Calculated properties

DFT-r2SCAN predicts that Au2LaCaGe2 [P-3m1, no. 164] has an enthalpy of formation of -0.86 eV atom⁻¹. DFT-PBE predicts that YCu3BeS4 [Pc] has an enthalpy of formation of -0.84 eV atom⁻¹. DFT-r2SCAN gives Sn4RuBa [I4/mcm, no. 140] an enthalpy of formation of -0.33 eV atom⁻¹. LAK gives KMgAlP2 [Cccm] an enthalpy of formation of -0.80 eV atom⁻¹. r2SCAN+U gives Al3FeO6 [R-3c, no. 167] an enthalpy of formation of -2.94 eV atom⁻¹. DFT-r2SCAN gives Be3CaSr2Ge3 [P-6m2, no. 187] an enthalpy of formation of -0.46 eV atom⁻¹. DFT-PBE predicts that SnNa4O4 [P-1, no. 2] has an enthalpy of formation of -1.52 eV atom⁻¹. HSEsol gives Ti2BaRaSe6 [Pmc2_1, no. 26] (NM calculation) an enthalpy of formation of -1.72 eV atom⁻¹. DFT-r2SCAN gives Mg2InO5B [Cmc2_1, no. 36] an enthalpy of formation of -2.54 eV atom⁻¹. r2SCAN+U gives tetragonal spinel Mn2MgO4 an enthalpy of formation of -2.33 eV atom⁻¹. r2SCAN+rVV10 gives TcRb2I6 [I4/m, no. 87] an enthalpy of formation of -0.93 eV atom⁻¹. r2SCAN+rVV10 predicts that TiO [Fm-3m, no. 225] has an enthalpy of formation of -2.58 eV atom⁻¹. In experiments on it, the formation enthalpy is -519 kJ/mol (cubic, 298 K). DFT-PBE gives GaTaSc [P4/nmm, no. 129] an enthalpy of formation of -0.38 eV atom⁻¹. DFT-PBE predicts that Ho2CaTe4 [R-3m, no. 166] has an enthalpy of formation of -1.43 eV atom⁻¹. DFT-PBE gives SnThTe [I4/mmm, no. 139] an enthalpy of formation of -0.98 eV atom⁻¹. r2SCAN+U predicts that OsCrO4 [P2_12_12, no. 18] has an enthalpy of formation of -1.71 eV atom⁻¹. r2SCAN+U predicts that LiCo2F8 [P-1] has an enthalpy of formation of -2.12 eV atom⁻¹. DFT-r2SCAN gives KF [Fm-3m] an enthalpy of formation of -2.92 eV atom⁻¹. As measured, KF (Fm-3m) has a formation enthalpy of -134.5 kcal/mol (298 K). DFT-r2SCAN gives CuMoSi2 [P4/nmm, no. 129] an enthalpy of formation of -0.22 eV atom⁻¹. DFT-PBEsol gives AlAuLu [P-62m, no. 189] an enthalpy of formation of -0.81 eV atom⁻¹. DFT-r2SCAN predicts that Be14Ni3Zr2 [R-3m, no. 166] has an enthalpy of formation of -0.33 eV atom⁻¹. DFT-PBE predicts that Ir3Cr3SiP2 [Amm2, no. 38] has an enthalpy of formation of -0.47 eV atom⁻¹. DFT-HSE06 gives LuKTe2 [R-3m, no. 166] an enthalpy of formation of -1.54 eV atom⁻¹. DFT-r2SCAN predicts that KRuO3 [R-3m] has an enthalpy of formation of -1.40 eV atom⁻¹.